First-principles data

Q: What does RPBE give for ordered Al0.5Ga0.5P (space group P3m1, no. 156)?
A: The harmonic mean of the directional hole effective masses is 0.317 m0.

Task: estimate the DFT (r2SCAN) result for GaBN2 (space group P3m1, no. 156).
Answer: harmonic mean of the directional hole effective masses 0.694 m0

Q: What does DFT (PBEsol) give for ScInO3 (space group C2/m, no. 12)?
A: The harmonic mean of the directional hole effective masses is 2.622 m0.

Q: What does PW91 give for TiZrHf2O8 (space group Cmm2, no. 35)?
A: The harmonic mean of the directional hole effective masses is 2.172 m0.

Q: What does DFT (LDA) give for Al2InScN4 (space group I-4, no. 82) (remark: doubtful)?
A: The harmonic mean of the directional hole effective masses is 1.505 m0.

Task: estimate the GLLB-SC result for HT-LCO ((11-20)-plane biaxial strain: -1.5%, cell clamped out of plane) (remark: doubtful).
Answer: harmonic mean of the directional hole effective masses 4.015 m0

Q: What does DFT (r2SCAN) give for Cd2Zn2S3Se (space group P3m1)?
A: The harmonic mean of the directional hole effective masses is 0.382 m0.

Q: What does PBEsol+D3 give for a two-dimensional (2D) nanosheet of ordered InSe0.5S0.5 (+4% in-plane uniaxial strain perpendicular to the shortest lattice vector) (remark: doubtful)?
A: The harmonic mean of the directional hole effective masses is 2.538 m0.

Q: What does DFT (PBE) give for Mo3WS3Se5 (space group P3m1, no. 156) (+3% [0001]/[1-100] shear strain) (remark: doubtful: the gap is so narrow that the bands may be inverted)?
A: The harmonic mean of the directional hole effective masses is 1.120 m0.

Q: What does DFT (PBEsol) give for In2SrSe4 (space group Cccm, no. 66)?
A: The harmonic mean of the directional hole effective masses is 0.624 m0.

Q: What does DFT (PBEsol) give for Ti2HfBa3O9 (space group Amm2, no. 38) (+1.2% [001] uniaxial strain) (remark: doubtful)?
A: The harmonic mean of the directional hole effective masses is 1.265 m0.

Task: estimate the LAK result for Zr2MgO5 (space group Cmcm, no. 63) (remark: doubtful).
Answer: harmonic mean of the directional hole effective masses 1.341 m0

Q: What does DFT (PBEsol) give for Al5C3N (space group P63/mmc)?
A: The harmonic mean of the directional hole effective masses is 0.698 m0.

Q: What does DFT (PBEsol) give for WGaAl5O12 (space group P1, no. 1) (remark: doubtful)?
A: The harmonic mean of the directional hole effective masses is 2.657 m0.

Task: estimate the DFT (r2SCAN) result for PbMgO2 (space group Amm2, no. 38).
Answer: harmonic mean of the directional hole effective masses 0.765 m0

Task: estimate the DFT (PBEsol) result for Ag2SnCl6 (space group Fm-3m).
Answer: harmonic mean of the directional hole effective masses 1.221 m0

Q: What does optB88-vdW give for InLiH2F2 (space group R3m) (at 6 GPa)?
A: The harmonic mean of the directional hole effective masses is 0.789 m0.

In experiments on unstrained GaSe (hexagonal, P63/mmc), the hole mass is 0.8 m_e (in the basal plane).
Q: What does PBEsol+D3(BJ) give for 2H beta-gallium(II) selenide (biaxially strained by +1.2% in the (0001) plane)?
A: The harmonic mean of the directional hole effective masses is 0.143 m0.

Task: estimate the DFT (PBE) result for Mg5Sn2O7 (space group C2/m) (remark: doubtful).
Answer: harmonic mean of the directional hole effective masses 1.316 m0

Task: estimate the DFT (PBEsol) result for calcium titanium oxide (space group Pm-3m, no. 221) (cell parameters taken from PbTiO3) (remark: doubtful).
Answer: harmonic mean of the directional hole effective masses 1.172 m0

Q: What does r2SCAN+D3(BJ) give for Hf3ZrS5Se3 (space group Cm) (+1% biaxial strain in the (100) plane)?
A: The harmonic mean of the directional hole effective masses is 0.443 m0, the strain-induced change in total energy is 2.301 meV/atom and the half-trace of the in-plane stress tensor (compression negative) is 1.550 GPa.

Q: What does DFT (PBEsol) give for Sc2In2Al3N7 (space group R3m)?
A: The harmonic mean of the directional hole effective masses is 0.680 m0.

Task: estimate the DFT (PBE) result for Si2GeO6 (space group C2, no. 5) (biaxially strained by +3% in the (001) plane) (remark: doubtful).
Answer: harmonic mean of the directional hole effective masses 3.584 m0

Task: estimate the AM05 result for SnTiBa2O6 (space group Fm-3m, no. 225) (remark: doubtful).
Answer: harmonic mean of the directional hole effective masses 1.116 m0

In the lab, unstrained SiC (6H, P63mc) shows a hole mass of 1 m_e (single overall value).
Q: What does GFN1-xTB (tight binding) give for 2H-silicon carbide (+1.5% [1-100]/[0001] shear strain)?
A: The harmonic mean of the directional hole effective masses is 1.052 m0, the strain-induced change in total energy is 0.852 meV/atom and the tangential stress is 1.606 GPa.

Q: What does WC give for SnGeSeTe (space group R3m, no. 160) (remark: doubtful)?
A: The harmonic mean of the directional hole effective masses is 0.206 m0.

Q: What does GLLB-SC give for ZnCd3S3Se (space group Pm, no. 6) (+1.5% [010] uniaxial strain)?
A: The harmonic mean of the directional hole effective masses is 0.387 m0.

Q: What does DFT (PBE) give for Zr2LaNaO6 (space group I-42m, no. 121) ((001)-plane biaxial strain: +3%, cell clamped out of plane)?
A: The harmonic mean of the directional hole effective masses is 1.415 m0, the strain-induced change in total energy is 22.68 meV/atom and the half-trace of the in-plane stress tensor (compression negative) is 8.550 GPa.

Task: estimate the DFT (r2SCAN) result for Zr2SrBaO6 (space group Imm2, no. 44) (remark: doubtful).
Answer: harmonic mean of the directional hole effective masses 2.374 m0

Q: What does PBE+D3(BJ) give for Mo2W2S3Se5 (space group P3m1, no. 156) (biaxially strained by -3% in the (0001) plane)?
A: The harmonic mean of the directional hole effective masses is 1.426 m0, the strain-induced change in total energy is 28.40 meV/atom and the half-trace of the in-plane stress tensor (compression negative) is -8.381 GPa.

Task: estimate the PBEsol+D3(BJ) result for AlB2N3 (space group P6_3/mmc, no. 194) (under an applied pressure of 1.5 GPa).
Answer: harmonic mean of the directional hole effective masses 2.214 m0

When TiO2 (anatase, I41/amd) is measured, the hole mass is 0.8 m_e (298 K).
Q: What does PW91 give for rutile titania (space group P4_2/mnm, no. 136)?
A: The harmonic mean of the directional hole effective masses is 3.393 m0.